Simulation summary

[PBEsol ΔSCF on r2SCAN+rVV10 geometries] bare RuAl(110), surface Ru atom (bonded to 6 Al and 4 Ru, and to C and O of the adsorbate; 0.1 Å above the adsorbate-free surface's top heavy atom; one of 3 alike) beside intact adsorbed tricarbonyl(2,3-dimethylbutadiene)ruthenium, coverage 1.00 per nm² (remark: its lab check passed, but had no case like this; at best metastable, as a reacted form is lower): binding energy offset of the ruthenium 3d5/2 photoemission peak from the substrate's own peak = 0.26 eV